Calculated properties

Q: What does hybrid DFT (HSE06) give for Mg substituted for the threefold-coordinated Al of a dangling bond backed by three N, near the interface of Si3N4 with the polar faces of Al0.25Ga0.75N (in the Al0.25Ga0.75N layer, 0.7 Å from its metal-polar (0001) boundary with Si3N4 (interface 1)) (remark: one site in one model; this method missed its lab check)?
A: The isotropic 25Mg hyperfine splitting constant of the atom bearing the most spin density, in the -1 charge state is -49.7 MHz.

Q: What does HSE06+D3(BJ)//r2SCAN+rVV10 give for a single Ru adatom on 4H-SiC(0001), with one H on each top Si atom (allowing chemical reaction with the surface) (remark: the same calculation in r2SCAN+rVV10 missed its lab check; it reacts with the surface, and a lower structure may well be missing)?
A: The atomic binding energy to the surface, referenced to the atom in vacuum (positive if bound) is 3.30 eV.

Q: What does rev-vdW-DF2 give for N2H4(ads) on Mo(321) precovered with cyclopentadienyl (Cp) groups at 2.4 per nm² (supercell area of 1.67 nm²) (remark: this method missed its lab check on clean surfaces; the layer has a lower arrangement that the search missed; the clean surface's cell may differ in width)?
A: The change in adsorbate binding energy from the clean surface (positive = weakened, negative = strengthened) is 0.38 eV.

Q: What does rev-vdW-DF2//r2SCAN+rVV10 give for the etch step (*O)2(*S)SiF + H(g) → (*O)2SiHF + *S• (H• breaking the Si-S back bond, from the Si side; S in place of one of the site's O neighbours) on hydroxylated (101) face of α-cristobalite (SiO2) bearing 4.9 Q³ silanols per nm² (cell area 1.63 nm²) (remark: r2SCAN+rVV10 missed its lab check on barriers; a lower path may exist; semilocal DFT tends to lower or remove radicals' barriers)?
A: The E(TS) − E(adsorbed reactants) is 0.22 eV, the transition-state energy relative to the separated reactants is 0.14 eV, the activation energy of the reverse reaction is 0.10 eV and the effective barrier (largest energy rise from an earlier to a later state along the pathway) is 0.22 eV.

Task: estimate the HSE06 on r2SCAN geometries result for a Ga atom (with a share of the trapped electrons; neighbours O at 1.83, 1.94 and 1.98 Å; nearest metal In at 2.72 Å; 3.02 Å from the defect) at an O vacancy (charge 0; the missing O was bonded to 2 In, 1 Ga and 1 Zn; nearest metals In at 2.3 Å, In at 2.4 Å, Zn at 2.5 Å, Ga at 3.0 Å and Zn at 3.2 Å) in non-crystalline In–Ga–Zn oxide with [In]:[Ga]:[Zn] = 2:1:3 (remark: such values missed their lab check; a learned potential made the glass).
Answer: ⁷¹Ga quadrupolar coupling constant C_Q 26.0 MHz and asymmetry η_Q of the quadrupole coupling tensor 0.85

Q: What does DD-RSH-CAM give for Sr on In's site in InAl3As4 (space group P-43m) (an ordered alloy)?
A: The nearest-neighbour Sr–As distance, charge state +1 is 2.88 Å, the off-center displacement of Sr (charge state +1) is 0.68 Å, the nearest-neighbour Sr–As distance, charge state 0 is 2.87 Å, the off-center displacement of Sr (charge state 0) is 0.42 Å, the nearest-neighbour Sr–As distance, charge state -1 is 2.84 Å and the off-center displacement of Sr (charge state -1) is 0.05 Å.

Q: What does r2SCAN+rVV10 give for an O atom (in C6O5W; bonded to C; one of 5 alike) of reacted W(CO)6 (split into C6O5W (on Al) and O (on Al)) on clean Al(111) surface (0.91 nm⁻² coverage) (remark: other products may be lower)?
A: The O-C bond distance is 1.15 Å and the Δz above the uppermost heavy atom of the adsorbate-free surface is 3.4 Å.

Task: estimate the PBEsol ΔSCF on r2SCAN+rVV10 geometries result for a surface Ga atom (bonded to 3 N, and to Cl of the adsorbate; level with the adsorbate-free surface's top heavy atom; one of 2 alike) beside intact adsorbed AlCl3 on clean GaN(10-10) (1.01 nm⁻² coverage) (remark: its lab check passed, but had no case like this; at best metastable, as a reacted form is lower).
Answer: Ga 2p3/2 core-level shift with respect to the substrate line 0.28 eV

Q: What does r2SCAN-D4/SMD//B3LYP-D4 give for the wet-etch step in which aqueous HF2⁻ and NH4⁺ together break the Si-Ge bond of the SiGe model SiH(GeH3)2-GeH3 (3 extra explicit H2O, [preassociated etchant] = 1 M, associative mechanism) (remark: this method missed its lab check; no saddle was found, so a constrained structure stands in for it; in ωB97M-V/SMD it lies below a neighboring minimum, so is no barrier from that side)?
A: The Gibbs free energy ΔG at 25 °C of the second transition state, in which the Si–Ge bond breaks and H is transferred, referenced to infinitely separated reactants is 93.0 kJ/mol.

Q: What does r2SCAN ΔSCF on r2SCAN+rVV10 geometries give for a Si atom (bonded to N and 3 C) of intact adsorbed SiMe3(NMe2) on hydroxylated wurtzite ZnO(0001), with 5.6 bridging OH per nm² (coverage 0.92 per nm²) (remark: its lab check passed, but had no case like this; the slab has an unscreened polarization field; the slab's own field lowers the top's lines by roughly 0.2 eV against the substrate's; a bond of the surface opens)?
A: The BE(Si 2p3/2) relative to E_vac of the surface prior to adsorption (single-line experimental calibration) is 104.88 eV.

Q: What does r2SCAN+rVV10 give for EtOH adsorbed on amorphous Si3N4 with 4.3 F and 4.3 NH per nm² (non-dissociative adsorption, θ = 0.86 nm⁻²) (remark: one small patch, and a learned potential made the glass; the surface is metastable, as it has a lower form)?
A: The surface deformation energy is 0.59 eV, the adsorbate distortion energy is 0.10 eV, the adsorbate-surface interaction energy E_int at the adsorbed geometry is -1.44 eV and the E_ads,nl (nonlocal dispersion part of the adsorption energy) is -0.24 eV.

Task: estimate the rev-vdW-DF2//r2SCAN+rVV10 result for the removal of one surface atom as GeH(g) on Ge(100)-(2×1) with each dimer capped by two H, one per atom, plus 1.6 adsorbed O per nm² (1.28 nm² supercell) (remark: not checked against measurements; a rebuilt layer, which a real surface needn't reach; an upper bound).
Answer: ΔE_removal at the most favorable site found, with any ligands drawn from the surface 4.65 eV

Task: estimate the rev-vdW-DF2 result for a single Ta-for-Si substitution 5.4 Å under the terminating Sc plane of ScSi(010) (axes c < a < b) (remark: this method missed its lab check on pure metals; run without spin, though it may be magnetic).
Answer: energy to replace one silicon atom with tantalum using the elemental solids as reservoirs 3.87 eV

Task: estimate the hybrid DFT (HSE06) result for an oxygen vacancy near the a-SiO2/β-Ga2O3(-201) interface (a-SiO2 side, 4.2 Å from interface 2, site with 2 Si nearest neighbors) (remark: one site in one model; this method missed its lab check).
Answer: defect level (+1/0) above E_V of a-SiO2 3.84 eV and E_C − E_t (+1/0, a-SiO2) 3.63 eV

Task: estimate the B3LYP-D4/C-PCM with 12 explicit outer waters result for the dication [Hf(C9H6NO)(OH)(H2O)5]²⁺ in water (dodecahedral, singlet, ligand bound by 1 phenolic O and 1 ring N; ligand, in any protonation state: 8-hydroxyquinolinate).
Answer: mean Hf–OAr bond length 2.145 Å, average Hf–N(ring) bond length 2.417 Å, mean Hf–O(hydroxido) bond length 2.045 Å, mean bond length ⟨Hf–O_w⟩ 2.278 Å, number of hydrogen bonds accepted from the solute by outer-shell water molecules 9 and hydrogen-bond number N_HB (donor: outer waters, acceptor: solute) 4

Q: What does r2SCAN-D4/SMD//B3LYP-D4 give for the H2O2-induced oxidation in water of the Ga–As linkage in a Ga(OH)2(H2O)–AsH2 cluster representing GaAs (1 additional explicit water molecule(s), etchant 1 mol/L, stepwise oxidation) (remark: this method missed its lab check; the change with temperature is unreliable; B3LYP-D4 and ωB97M-V disagree, so the saddle may be misplaced; the metal has fewer neighbors than in many solids, so may react far more easily than its film; the metal may hold too few waters; ωB97M-V's barriers on metals are below measured ones)?
A: The log₁₀(k_TST/s⁻¹) per bond (80 °C, [etchant] = 1 M) is 1.9.